DFT results

Calculations on an Al atom (in C2H6Al; bonded to 2 C, and to 3 Ir of the surface) of the adsorbed product of the step AlHMe2 → AlMe2* + H* on clean Ir(111) surface (coverage 0.98 per nm²) with r²SCAN on r²SCAN+rVV10 geometries (remark: the product may have lower forms) yield a Bader effective charge of aluminum in the ground state of 2.15 e, a net Bader charge of the core-ionized aluminum atom, core-hole charge included of 1.53 e and a core-hole-induced increase in the adsorbate's Bader electron count (overestimates CT) of 1.41.